According to HSE, a defect pair of a Hf vacancy and an interstitial H atom in o-HfO2 (Pca2_1, no. 29) (remark: the host may rearrange around v_Hf–H_i(+2); a lower state of v_Hf–H_i(+2) may be missing; v_Hf(0) can rearrange into a lower defect; the host may rearrange around v_Hf(0); v_Hf can rearrange into a lower defect) has a binding energy of the complex (V_Hf[0] + H_i[+] + h⁺ ⇌ (V_Hf-H_i)[2+], energy cost of separating the pair) of 1.64 eV.